Task: estimate the LAK on r2SCAN geometries result for an O vacancy (charge +1; the missing O was bonded to 2 In, 1 Ga and 1 Zn; nearest metals Ga at 1.5 Å, Zn at 2.0 Å, In at 2.1 Å, In at 2.6 Å and Zn at 3.3 Å) in amorphous InGaZnO₄ quenched at 3 K/ps (remark: not checked against measurements; a learned potential made the glass; this form is never the stable one in HSE06).
Answer: RMS field spread σB of the whole In, Ga and H EPR hyperfine pattern about its center of gravity 46.3 mT, standard deviation of the full EPR spectrum due to In, Ga and H hyperfine splittings excluding the largest-contributing nucleus 11.7 mT and spin PR (fraction of the ~170-atom supercell) 0.053

Task: estimate the RPBE//rev-vdW-DF2 result for the MoHI₃/Mo(110) adsorption system (remark: the same calculation in rev-vdW-DF2 missed its lab check; some starts fell apart, so it may be short-lived).
Answer: E_form (ref. Mo(s), HI(g), H₂(g)) -5.10 eV

Q: What does PBEsol ΔSCF on r2SCAN+rVV10 geometries give for a surface Hf atom (bonded to 6 O, and to F of the adsorbate; 3.1 Å below the adsorbate-free surface's top heavy atom) beside reacted XeF2 (split into Xe (with no bond to the surface) and 2 × F (on Hf)) on amorphous HfO₂ with 6.7 OH groups/nm² (at a coverage of 0.84/nm²) (remark: its lab check passed, but had no case like this; one small patch, and a learned potential made the glass; other products may be lower; less sure for a transition metal in a compound)?
A: The binding energy offset of the hafnium 4f7/2 photoemission peak from the substrate's own peak is 0.17 eV.

Q: What does r2SCAN on r2SCAN+rVV10 geometries give for a Ru atom (bonded to H and 10 C) of intact adsorbed (2,4-dimethylpentadienyl)(ethylcyclopentadienyl)ruthenium on dried a-SiO₂ with strained, exposed Si atoms and 1.4 free OH groups per nm² (at a coverage of 0.69/nm²) (remark: one small patch, and a learned potential made the glass; the surface is metastable, as it has a lower form)?
A: The initial-state Bader charge of Ru (no core hole) is 0.66 e, the Bader charge on Ru in the core-hole state, including the charge of the hole is 0.39 e and the increase in the adsorbate's Bader electron population with the core hole (an overestimate of the charge transfer) is 0.11.

Task: estimate the r2SCAN+rVV10//rev-vdW-DF2 result for the CH₂C/Ru(10-11) adsorption system (remark: the same calculation in rev-vdW-DF2 missed its lab check).
Answer: formation energy referenced to gas-phase CH₄ and H₂ 1.26 eV

Q: What does r2SCAN give for interstitial C in diamond cubic Si in Fd-3m (in its lowest form at each charge)?
A: The lowest eigenvalue of the elastic dipole tensor in charge state 0 (positive for lattice expansion) is -5.0 eV, the intermediate eigenvalue of the elastic dipole tensor in charge state 0 (positive for lattice expansion) is 4.2 eV and the largest principal value of the elastic dipole tensor in charge state 0 (positive for lattice expansion) is 15.1 eV.